First-principles data

Crystal  Case  Functional  Re–Cl distance (bond broken in the reaction) [Å]  Re-Cl MBO (bond broken on reaction)  Si–H distance (bond broken in the reaction) [Å]  Si-H MBO (bond broken on reaction)  Re-H internuclear distance for the bond formed in going from reactants to products [Å]  Bond order (Mayer) of the Re–H bond formed on going from reactants to products
the product complex of the gas-phase ligand exchange ReCl5 + SiH2Cl2 → ReHCl4 + SiHCl3  triplet  ωB97X-D3(BJ)  2.72  0.33  3.72  0.00  1.63  0.92